Calculated properties

Pd5Ni7 (space group Cmmm, #65)
functional: PBEsol
bulk modulus: 212 GPa